Compound & Space group & System & Theory & Result \\
\hline
Cd$_2$HgS$_2$Se & R3m, rhombohedral & - & HISS+SOC & mean atomic volume 26 A^3/atom \\
Ba$_2$CaSe$_4$Sr & P2/m, monoclinic & lattice fixed to that of Ba$_2$SrCaTe$_4$ & DD-r²SCANH & calculated E$_g$ 3.8 eV \\
BCd$_2$Cl$_2$O$_3$Rb & R32, rhombohedral & - & HSE & E$_f$ -1.8 eV per atom \\
RbAgZrF6 & P312 & - & PET-MAD-S 1.6 (machine-learned potential) & single-crystal elastic constant C44 10.89 GPa; ν$_H$ 0.370; longitudinal acoustic velocity (polycrystalline average) 2.992 km/s; transverse elastic wave velocity in the polycrystal 1.361 km/s; θ$_D$ from elastic constants 167.6 K \\